Relaxed structures from a DFT study of a recoiling N atom in BN; hexagonal BN structure, bonded to 3 B, 192-atom cell at 0 K, at r2SCAN+rVV10's lattice, 45° from pointing at a bonded neighbour, on a line that passes 0.6 Å from the N atom 5.0 Å ahead

They can include metastable forms, forms that only their symmetry keeps from distorting, and reference structures, such as a clean host or a free molecule. Many lattices were held, and may come from another functional. Learned potentials proposed many of the starting structures, and made any amorphous part.

A supercell after a recoil (96 B and 96 N atoms), relaxed in r2SCAN:
192
Lattice="0 0 12.9958 7.4954 8.6549 6.4979 -7.4954 8.6549 6.4979" pbc="T T T"
B -0.051 1.463 1.418
B -0.004 2.721 4.834
B -2.424 2.903 4.781
N -1.162 3.579 4.792
B 1.321 4.944 4.827
B -1.148 5.023 4.785
B 3.84 5.003 4.842
B -3.65 5.053 4.764
N 0.102 5.723 4.797
N 2.576 5.698 4.816
N -4.896 5.77 4.762
N -2.394 5.757 4.769
N 1.287 3.464 4.869
B 6.247 7.928 7.93
N 6.232 9.376 7.893
B 4.988 10.105 7.945
B 0.022 1.448 8.041
N -2.48 2.891 8.028
N 0.019 2.891 8.043
B -1.231 3.611 8.031
B 1.268 3.609 8.048
N -3.73 5.052 8.006
N -1.233 5.054 8.021
N 1.266 5.052 8.041
B -4.979 5.766 7.997
B -2.481 5.778 8.005
B 0.017 5.774 8.027
B 2.513 5.772 8.039
N -4.983 7.212 7.996
N -2.482 7.218 7.991
N 0.017 7.216 8.018
N 2.513 7.215 8.024
N 5.007 7.211 7.982
B -6.248 7.868 7.973
B -1.232 7.94 8.001
B 1.263 7.939 8.021
B 3.757 7.936 7.996
B -3.726 7.955 8.004
N -3.711 9.383 8.019
N -1.226 9.381 7.99
N 1.264 9.381 8.021
N 3.753 9.379 7.986
B -2.477 10.103 7.985
B 0.017 10.104 8.012
B 2.507 10.103 8.013
N 3.763 5.049 8.052
N -6.309 9.334 8.07
B -4.942 10.165 8.263
N -5.801 9.812 9.406
B -5.765 9.245 10.694
N -6.063 7.893 11.104
B 0.134 2.872 11.241
N -1.118 3.584 11.245
N 1.385 3.6 11.233
B 1.396 5.042 11.238
B 3.908 5.074 11.248
N 2.648 5.775 11.239
N 6.45 8.062 11.245
N 0.121 1.427 11.254
B -2.37 2.857 11.258
B -3.604 5.018 11.318
B -1.106 5.027 11.265
N -4.85 5.737 11.341
N -2.354 5.742 11.305
N 0.144 5.755 11.253
B -4.835 7.17 11.297
B -2.345 7.184 11.345
B 0.148 7.196 11.291
B 2.652 7.215 11.258
B 5.183 7.284 11.252
N -1.1 7.912 11.347
N 1.396 7.926 11.28
N 3.904 7.952 11.259
B 1.383 9.367 11.294
B 3.882 9.387 11.271
B 6.444 9.555 11.297
N 0.133 10.084 11.331
N 2.625 10.097 11.276
N 5.122 10.125 11.285
B 0.109 11.526 11.318
B 2.598 11.537 11.273
N -1.144 12.242 11.341
N 1.351 12.255 11.28
N 3.836 12.269 11.265
B -1.148 13.682 11.3
B 1.351 13.697 11.267
N -2.404 14.392 11.298
N 0.101 14.412 11.268
N -3.589 7.898 11.372
B -1.106 9.355 11.383
B -4.901 11.469 11.421
B -2.389 11.513 11.41
N -3.655 12.218 11.415
B -3.584 9.341 11.473
N -4.832 10.042 11.479
N -2.35 10.072 11.466
N 0.013 2.89 14.399
N 2.529 2.927 14.363
B -1.234 3.615 14.449
B 1.282 3.619 14.395
N 1.267 5.061 14.426
N 3.773 5.069 14.426
N -0.001 15.845 14.416
N -2.485 2.889 14.47
N -3.729 5.054 14.538
N -1.231 5.054 14.49
B -4.979 5.776 14.543
B -2.48 5.775 14.535
B 0.02 5.777 14.484
B 2.521 5.78 14.45
N 0.02 7.217 14.538
N 2.52 7.222 14.503
N 5.019 7.224 14.505
B -6.227 7.941 14.539
B 1.269 7.938 14.534
B 3.769 7.941 14.514
B 6.267 7.942 14.52
N 3.768 9.383 14.531
N 6.267 9.384 14.531
B 2.518 10.1 14.539
B 5.018 10.104 14.53
N 2.517 11.542 14.53
B 1.267 12.258 14.528
B 3.766 12.264 14.52
N -1.239 13.694 14.515
N 1.265 13.701 14.493
B -2.487 14.421 14.516
B 0.007 14.403 14.469
N -4.978 7.218 14.552
N -2.478 7.216 14.569
B -3.729 7.937 14.572
B -1.229 7.936 14.57
N -6.227 9.381 14.551
N -3.729 9.378 14.586
N -1.23 9.377 14.592
N 1.269 9.38 14.554
B -4.979 10.1 14.558
B -2.48 10.097 14.592
B 0.019 10.097 14.572
N -4.979 11.543 14.562
N -2.482 11.538 14.585
N 0.018 11.539 14.557
B -3.731 12.261 14.569
B -1.235 12.254 14.556
N 6.351 7.91 17.747
B 6.363 9.354 17.74
N 5.112 10.068 17.742
N -2.334 14.476 17.747
B 0.169 15.906 17.708
B -4.885 7.211 17.763
B -2.387 7.2 17.771
B 0.109 7.175 17.783
B 2.591 7.155 17.782
B 5.098 7.18 17.762
N -6.136 7.928 17.768
N -3.633 7.929 17.769
N -1.134 7.913 17.778
N 1.356 7.899 17.781
N 3.845 7.891 17.764
B 1.364 9.349 17.78
B 3.857 9.341 17.757
B -6.12 9.373 17.753
B -3.624 9.375 17.776
B -1.128 9.362 17.782
N -4.87 10.097 17.76
N -2.372 10.095 17.779
N 0.121 10.084 17.784
N 2.614 10.072 17.776
B -4.856 11.544 17.757
B -2.362 11.544 17.773
B 0.127 11.532 17.786
B 2.623 11.519 17.789
N 3.879 12.232 17.788
N -3.603 12.277 17.754
N -1.113 12.272 17.777
N 1.377 12.251 17.796
B -1.101 13.725 17.774
B 1.383 13.698 17.804
N 0.144 14.45 17.782
B -3.727 12.28 20.903
N 0.019 11.547 21.019
N 2.514 11.545 21.021
N -2.476 11.55 20.968
B -1.233 12.269 20.996
B 1.265 12.268 21.028
B 3.762 12.268 21.01
N -1.228 13.713 20.997
N 1.269 13.71 21.035
B -2.476 14.438 20.975
B 0.019 14.433 21.018
N 0.02 15.875 21.022
B 0.108 15.854 24.252
